With GGA-PBEsol, we obtain for the band of the N-H stretch of weakly hydrogen-bonded NH bonded to three Al (one mode per cell) at the reacting site before the step N-H* + Hf(NEtMe)4 → N-Hf(NEtMe)3* + HNEtMe on AlN(10-10), with one NH2 on each top Al and one H on each top N (0.9 nm² cell) (remark: not checked against measurements; rough, from few k-points) an absolute IR intensity A per cell (E ∥ surface, both directions summed) of 290 km/mol. With GGA-PBEsol, we obtain for the band of the antisymmetric C-H stretch of CH3 bonded to N (the higher in wavenumber of 2 such; 3 modes per cell) at the reacting site before the step O-Hf(C5H5)(NMe2)2* → O-HfH(C5H5)(NMe2)* + MeN=CH2 (earlier: HfCp(NMe2)3 binds at O-H and loses NMe2 as HNMe2) on α-cristobalite SiO2(101) with 4.9 single silanols per nm² (1.6 nm² cell) (remark: not checked against measurements) an out-of-plane IR intensity per cell of 4.9 km/mol. Calculations on the band of the Si-Cl stretch of Cl bonded to Si (mixed with the motion of the slab's own bonds; one mode per cell) at the reacting site before the step Cl* + H* → HCl(g) (at the two atoms of one dimer (Si-Cl and Ge-H)) on (2×1)-reconstructed Si(001) with all other surface sites left bare (simulation cell of 2.4 nm²) with GGA-PBEsol (remark: not checked against measurements) yield an out-of-plane IR intensity per cell of 17 km/mol. Calculations on the band of the bend of NH bonded to two Si (the lower in wavenumber of 2 such; one mode per cell) on amorphous Si3N4 with 4.3 F and 4.3 NH per nm² (simulation cell of 1.2 nm²) with rev-vdW-DF2 (remark: not checked against measurements; one small patch, and a learned potential made the glass) yield an out-of-plane IR intensity per cell of 0.7 km/mol. Calculations on the band of the umbrella of CH3 bonded to C (mixed with the wag of CH2 bonded to C and N; 3 modes per cell) at the reacting site after the step O-H* + Hf(NEtMe)4 → O-Hf(NEtMe)3* + HNEtMe on fully passivated Ge(100)-2×1 with one OH on each dimer atom along one side of the row and one H on each along the other (simulation cell of 1.3 nm²) with rev-vdW-DF2 (remark: not checked against measurements; the product may have lower forms) yield an out-of-plane IR intensity per cell of 3.9 km/mol. With GGA-PBEsol, we obtain for the band of the Al-O stretch of OH bonded to two Al (mixed with the motion of the slab's own bonds; one mode per cell) at the reacting site after the step O-H* + SiMe2(NMe2)2 → O-SiMe2(NMe2)* + HNMe2 on hydroxylated α-Al2O3(0001), with 15.3 bridging OH per nm² (1.4 nm² cell) (remark: not checked against measurements; the product may have lower forms; less sure, as it couples to atoms that were held; rough, from few k-points) an absolute IR intensity A per cell (E ∥ surface, both directions summed) of 70 km/mol. Calculations on the band of the Si-H stretch of SiH bonded to three Ge (one mode per cell) at the reacting site before the step Si-H* + HfCl4 → Si-HfCl3* + HCl on Si0.5Ge0.5(100)-(2×1), with one H on each dimer atom (1.2 nm² cell) with r2SCAN+rVV10 (remark: not checked against measurements; this method's intensities are noisy on Si and Ge, and weak ones by twofold or more; one random arrangement of the alloy) yield an out-of-plane IR intensity per cell of 18 km/mol. Calculations on the band of the O-H stretch of OH bonded to Zn (4 modes per cell) on hydroxylated (10-10) surface of wurtzite ZnO (3.0 terminal OH/nm², 3.0 bridging OH/nm², 3.0 H2O/nm²) (simulation cell of 1.3 nm²) with rev-vdW-DF2 (remark: not checked against measurements) yield an out-of-plane IR intensity per cell of 42 km/mol. Calculations on the band of the O-H stretch of hydrogen-bonded OH bonded to two Hf (2 modes per cell) at the reacting site before the step O-H* + HfBr4 → O-HfBr3* + HBr on hydroxylated monoclinic HfO2(-111) slab carrying 2.3 bridging and 2.3 terminal OH groups per square nanometer (simulation cell of 1.3 nm²) with rev-vdW-DF2 (remark: not checked against measurements) yield an out-of-plane IR intensity per cell of 74 km/mol. With rev-vdW-DF2, we obtain for the band of the Si-H stretch of SiH bonded to three C (12 modes per cell) on 4H-SiC(0001) with 1 ML of H atop the surface Si atoms (simulation cell of 1.0 nm²) (remark: not checked against measurements) an out-of-plane IR intensity per cell of 190 km/mol. With GGA-PBEsol, we obtain for the band of the torsion of CH3 bonded to N (the lower in wavenumber of 2 such; 4 modes per cell) at the reacting site after the step Hf(NMe2)4 → Hf(NMe2)3* + NMe2* on clean (0001) surface of ruthenium (simulation cell of 1.0 nm²) (remark: not checked against measurements; the product may have lower forms) an out-of-plane IR intensity per cell of 0.2 km/mol. Calculations on the band of the torsion of SH2 bonded to Zn (2 modes per cell) on H2S/zb-ZnS(110) (one molecule per top-layer Zn, 1/3 dissociated into SH and H) (simulation cell of 1.2 nm²) with r2SCAN+rVV10 (remark: not checked against measurements) yield an out-of-plane IR intensity per cell of 6.2 km/mol.